We ran RPBE ΔSCF on r2SCAN+rVV10 geometries on a Br atom (in Br3Si; bonded to Si, and to Ni of the surface) of reacted SiBr4 (split into Br3Si (on Ni and Si) and Br (on Si)) on pristine (010) facet of Pnma NiSi (smallest lattice constant b) (coverage = 0.89/nm2) (remark: its lab check passed, but had no case like this; the thin slab distorts; the surface is metastable, as it has a lower form; other products may be lower) and found that its core-level Br 3d5/2 binding energy (from the Fermi level, calibrated to one measured line) is 69.72 eV.
We ran HSE06 ΔSCF on r2SCAN+rVV10 geometries on a Br atom (bonded to H, and to Al of the surface) of intact adsorbed HBr on clean (10-10)-oriented AlN surface (coverage = 1.08/nm2) (remark: its lab check passed, but had no case like this; at best metastable, as a reacted form is lower) and found that its core-level Br 3d5/2 binding energy (from the vacuum level of the adsorbate-free surface, calibrated to one measured line) is 76.87 eV.